| formula | method | result |
|---|---|---|
| cubic LaN(100)/tetragonal CuGaS2(101) | r²SCAN+rVV10 with HSE06 band edges | VBO (LaN relative to CuGaS2) 1.15 eV; CBO (LaN relative to CuGaS2) -0.39 eV |
| CuS2–Si(110) interface | r²SCAN | interfacial energy γ -0.64 J/m2 |